r²SCAN predicts that wurtzite-type GaN with calcium substituted on 8.33% and zirconium on 8.33% of the cation sites ((0001) growth plane, 0% biaxial strain, disorder represented by a single quasi-random Ga40Ca4Zr4N48 supercell) (remark: not checked against measurements) has a static dielectric constant perpendicular to c at fixed strain of 10.65 and a static dielectric constant along c at fixed strain of 12.73.
PBEsol predicts that wurtzite-type AlN with magnesium substituted on 8.33% and hafnium on 8.33% of the cation sites ((0001) growth plane, +1% biaxial strain, disorder represented by a single quasi-random Al40Mg4Hf4N48 supercell) (remark: not checked against measurements) has a static dielectric constant perpendicular to c at fixed strain of 9.01 and a static dielectric constant along c at fixed strain of 11.98.
PBEsol gives AlN (wurtzite), B content 4.17% of cation sites ((0001) growth plane, +1% biaxial strain, disorder represented by a single quasi-random Al46B2N48 supercell) (remark: not checked against measurements) a static dielectric constant perpendicular to c at fixed strain of 8.66 and a static dielectric constant along c at fixed strain of 10.16.
r2SCAN+rVV10 predicts that Al0.75Sc0.25N (wurtzite), Y content 8.33% of cation sites ((0001) growth plane, +1% biaxial strain, disorder represented by a single quasi-random Al32Sc12Y4N48 supercell) (remark: not checked against measurements) has a static dielectric constant perpendicular to c at fixed strain of 9.85 and a static dielectric constant along c at fixed strain of 14.00.